1. Ga3AlN4 [Pmn21]: r2SCAN atomic volume 11 A^3/atom
2. KW2O4F5 [No. 13]: HSE06+D3 atomic volume 14 A^3/atom